Q: What does BEEF-vdW give for intermetallic CaAuLi (Imm2) (6 GPa)?
A: The density of states within about 0.2 eV of the Fermi energy is 0.463 states/eV per atom.

Task: estimate the PBEsol+D3(BJ) result for La3Au3Bi2SbH3 (R3).
Answer: reciprocal of the direction-averaged inverse hole effective mass 0.141 m_e